DFT results

crystal, space group, theory, remark, result
Pt1 Si1 V6, Pm3̄, r2SCAN meta-GGA, -, atomic volume 13.3 Å³ per atom
F6 Na1 Rb2 Ru1, Fm3̄m, r2SCAN meta-GGA, -, average atomic basin volume of rubidium from Bader analysis 23.7 Å³; average atomic basin volume of sodium from Bader analysis 7.6 Å³; average atomic basin volume of ruthenium from Bader analysis 11.9 Å³; average atomic basin volume of fluorine from Bader analysis 14.4 Å³
BaMn(SO4)2, C2/m, r2SCAN+U, -, electric field gradient V_zz at Ba -14.0 ×10²¹ V/m²; EFG asymmetry (Ba) 0.33; magnitude of C_Q(Ba) 80.1 MHz; highest Ba NQR frequency 40.8 MHz; electric field gradient V_zz at Mn -2.25 ×10²¹ V/m²; EFG asymmetry (Mn) 0.25
KAcTiS4, P21/m, r2SCAN+rVV10 shifted to the HSE06 gap, -, lowest photon energy with direct absorption coefficient α_dir ≥ 1 μm⁻¹ 3.39 eV; calculated optical absorption onset relative to E_g 0.25 eV; lowest photon energy with direct absorption coefficient α_dir ≥ 10 μm⁻¹ 3.63 eV; coefficient of direct absorption for 589 nm light 0.00 per μm; ideal PCE at 0.5 μm absorber thickness (direct transitions only) 1.7 %
Au1 Br6 I2 Rb1, P1̄, r2SCAN+rVV10, -, E_form -0.49 eV per atom
SrMgGe, Pnma, r2SCAN meta-GGA, -, electric field gradient V_zz at Sr 3.38 ×10²¹ V/m²; EFG asymmetry (Sr) 0.17; magnitude of C_Q(Sr) 25.0 MHz; highest Sr NQR frequency 4.15 MHz; electric field gradient V_zz at Mg 0.77 ×10²¹ V/m²; EFG asymmetry (Mg) 0.09
Mg1 Mn1 O6 U1, P4₂nm, r2SCAN+U, -, spin splitting between the valence band edges 0.05 eV; CBM offset between the two spin channels 0.55 eV
C₁₃H₁₀CdFNO₅, P1̄, r2SCAN+rVV10, -, stiffness matrix element C11 56.2 GPa; stiffness matrix element C12 9.7 GPa; stiffness matrix element C13 10.0 GPa; stiffness matrix element C22 24.8 GPa; stiffness matrix element C23 13.7 GPa; stiffness matrix element C33 15.9 GPa
Y2SiI2, R-3m, r2SCAN+rVV10, -, energy spacing of the two uppermost valence bands 0.00 eV
Ag2 Cl6 Sn1 Zn1, R3, r2SCAN shifted to the HSE06 gap, -, lowest photon energy with direct absorption coefficient α_dir ≥ 1 μm⁻¹ 4.02 eV; calculated optical absorption onset relative to E_g 0.30 eV; lowest photon energy with direct absorption coefficient α_dir ≥ 10 μm⁻¹ 4.12 eV; coefficient of direct absorption for 589 nm light 0.00 per μm; ideal PCE at 0.5 μm absorber thickness (direct transitions only) 0.0 %
Cu1 Hf1 Rh1, Cmcm, r2SCAN meta-GGA, -, average atomic basin volume of hafnium from Bader analysis 13.6 Å³; average atomic basin volume of rhodium from Bader analysis 20.3 Å³; average atomic basin volume of copper from Bader analysis 13.5 Å³
Fe1 Ni3, P4/mmm, r2SCAN meta-GGA, -, hyperbolic spectral bandwidth Δ(ħω) 0.00 eV; interband ε_2 averaged over 800–2500 nm 32
C₁₇H₁₁Br₂NO₂, P1̄, r2SCAN+rVV10, -, average C Bader charge 0.17 e; average H Bader charge 0.08 e; average O Bader charge -1.19 e; average N Bader charge -1.31 e; average Br Bader charge -0.03 e
V3GeC2, P63/mmc, r2SCAN meta-GGA, -, C 2p orbital occupancy per atom 3.3; DOS-weighted average of E − E_F over occupied C 2p states -4.74 eV
Ca8Pd2Zn, Cm, r2SCAN meta-GGA, elastically unstable, crystal density 2.86 g cm⁻³
Li3 Rh2 Zn1, Fddd, r2SCAN meta-GGA, -, imaginary dielectric function ε_2 (interband only) at 0.5 eV 52; imaginary dielectric function ε_2 (interband only) at 0.75 eV 36; imaginary dielectric function ε_2 (interband only) at 1 eV 28; imaginary dielectric function ε_2 (interband only) at 1.25 eV 26; imaginary dielectric function ε_2 (interband only) at 1.5 eV 23; imaginary dielectric function ε_2 (interband only) at 2 eV 22